Simulation summary

Within HSE, N on C's site next to O on C's site in 4H-SiC (space group P63mc) (on the hexagonal site of C and the quasi-cubic site of C, net spin 0 μB at charge +1 and 1 μB at charge 0, in a metastable form at charge +1) (remark: one charge is never the lowest (negative U); from an extrapolated curve; such barriers missed their lab check, and real ones can be far lower) is found to have a classical capture barrier from the configuration-coordinate curves (electron capture at charge +1) of 0.16 eV and a Marcus capture barrier (electron capture at charge +1) of 0.13 eV.

Substitutional N on the O site (N_O) in ferroelectric orthorhombic HfO₂ (at the O site with 4 Hf neighbors (average distance 2.18 Å), spin moment 1 μB in the 0 charge state and 0 μB in the -1 charge state, with the 0 charge state in a metastable structure) was studied in HSE (remark: such barriers missed their lab check, and real ones can be far lower), where its classical capture barrier from the configuration-coordinate curves (electron capture at charge 0) equals 1.98 eV, its Marcus capture barrier (electron capture at charge 0) equals 2.19 eV and its Marcus capture barrier (hole capture at charge -1) equals 0.03 eV.

Ta at an interstitial site (Taᵢ) in alpha-GaN (spin-polarized, total moment 1 μB at charge state +4 and 0 μB at charge state +3, not the lowest-energy structure but a metastable one at charge state +4) was studied in DD-r²SCAN (remark: the same atoms are lower as another defect; an unsure charge correction; from an extrapolated curve; such barriers missed their lab check, and real ones can be far lower), where its classical capture barrier from the configuration-coordinate curves (electron capture at charge +4) equals 1.27 eV.

Within HISS, the C-Zn pair (Cᵢ–Zn_Si) in diamond cubic Si (space group Fd3̄m, #227) (spin-polarized, total moment 0 μB at charge state 0 and 1 μB at charge state -1, not the lowest-energy structure but a metastable one at charge state 0) (remark: the same atoms are lower as another defect; such barriers missed their lab check, and real ones can be far lower) is found to have a classical capture barrier from the configuration-coordinate curves (electron capture at charge 0) of 1.84 eV, a Marcus capture barrier (electron capture at charge 0) of 1.64 eV, a classical capture barrier from the configuration-coordinate curves (hole capture at charge -1) of 1.87 eV and a Marcus capture barrier (hole capture at charge -1) of 0.96 eV.

Within DD-r²SCAN, substitutional Pt on the Zr site (Pt_Zr) in monoclinic ZrO₂ (spin-polarized, total moment 1 μB at charge state -1 and 0 μB at charge state -2, not the lowest-energy structure but a metastable one at charge state -2) (remark: one charge is never the lowest (negative U); such barriers missed their lab check, and real ones can be far lower) is found to have a classical capture barrier from the configuration-coordinate curves (electron capture at charge -1) of 0.10 eV and a Marcus capture barrier (electron capture at charge -1) of 0.06 eV.